Calculated properties

According to r²SCAN on HSE06 geometries, a vacancy of O next to a vacancy of O in hexagonal La2O3 in P-3m1 (charge -3, spin 3/2, on the O site with 4 La at a mean 2.39 Å and the O site with 4 La at a mean 2.39 Å, about C2h symmetry, nucleus: La with 7 O at 2.37 to 2.78 Å, 3.8 Å from the atom with the most spin, mean of 2 alike) (remark: hardly checked against measurements for such a metal; the ground state is unsure; the orbital term is left out, and may be large; the isotropic part lacks core polarization) has an A_iso(¹³⁹La) of -39.4 MHz and a ¹³⁹La dipolar hyperfine term A_dip (A∥ = A_iso + 2A_dip) of -3.40 MHz.
At the DD-PBE0 on HSE06 geometries level, a La substitutional on Hf in ordered Hf0.5Zr0.5O2 in Pc, #7 (polar orthorhombic phase, Hf and Zr in alternate (001) planes, charge +2, spin 3/2, about C1 symmetry, nucleus: La with 8 O at 2.29 to 2.95 Å, part of the defect, 4.66 Å from the atom with the most spin) (remark: a lower, rearranged state exists; the defect's images may have set the spin's place; the isotropic part lacks core polarization) shows an A_iso(¹³⁹La) of 44.9 MHz and a ¹³⁹La dipolar hyperfine term A_dip (A∥ = A_iso + 2A_dip) of 13.5 MHz.